* O in place of N at the interface of Pd(001) on GaN(0001), 0.71×10¹⁴ per cm²: r2SCAN (remark: an idealized interface; this method failed its lab check on Si and Ge) shift of the electron barrier (doped less clean) -0.06 eV
* Si(001)/NiSi(212) heterointerface with Sn atoms occupying Si sites, incorporated dose: 1.69x10^14 at/cm2: HSE06 (remark: an idealized interface; the same calculation in r2SCAN failed its lab check) shift of the electron barrier (doped less clean) -0.06 eV
* Si→S substitution at the CoSi2(001)/Si(001) interface (0.5 ML Co model), incorporated dose: 1.69x10^14 at/cm2: HSE06 (remark: another sort of site lies lower; a lone dopant may differ; an idealized interface; the same calculation in r2SCAN failed its lab check) shift of the electron barrier (doped less clean) -0.05 eV
* selenium replacing silicon at the interface between PtSi(001) and Si(001), incorporated dose: 0.84x10^14 at/cm2: HSE06 (remark: an idealized interface; the same calculation in r2SCAN failed its lab check) shift of the electron barrier (doped less clean) -0.38 eV